Calculated properties

hexagonal LaPdAs (lanthanum palladium arsenide) (P6$_{3}$/mmc, No. 194), (11-20) face, 6.5 Å film by HSE06 hybrid DFT (remark: doubtful: this k-mesh is coarse for a metal) -> valence band maximum below the vacuum level 3.81 eV
orthorhombic LiH$_{2}$SeI (Pmma, No. 51), arsenic substituting for selenium, 1 in 8 by r2SCAN meta-GGA -> substitution energy 1.41 eV
hexagonal Na$_{3}$Ba$_{3}$As$_{2}$Bi (P-62m, No. 189), (10-10) face, 14.2 Å film by DFT (PBEsol) -> electron affinity χ 1.85 eV
tetragonal AuAlTe$_{2}$ (gold aluminum telluride) (I-42d, No. 122) by r2SCAN meta-GGA -> V/N 30.0 A^3/atom
monoclinic intermetallic Pt$_{3}$Ni$_{5}$ (C2/m, No. 12), iron substituting for nickel (next to 9 Ni and 3 Pt), 1 in 15 by r2SCAN+rVV10 -> density of electronic states g(E) within roughly 0.4 eV on either side of the Fermi level 0.899 states/eV per atom, spin polarization ratio near the Fermi energy -55.85 %, total spin moment m$_{s}$ of the cell 17.28 μB, highest spin moment of any atom 3.289 μB
tetragonal SrIrNiSb$_{2}$ (strontium iridium nickel antimonide) (P4/nmm, No. 129), (100) face, 13.6 Å film by r2SCAN meta-GGA -> density of electronic states g(E) within roughly 0.2 eV on either side of the Fermi level 0.611 states/eV per atom
Cr6InSi (Pm-3), neutral Si vacancy, 32-atom cell, from the pure elements by PET-OMat-S (machine-learned potential) -> ΔE$_{f}$ 4.23 eV
Ti10Ga6C (P-31m), Ge substituting for Ga, 1 in 18 by r2SCAN+SOC (remark: doubtful: it includes the strain energy of another functional's geometry) -> substitution energy -0.73 eV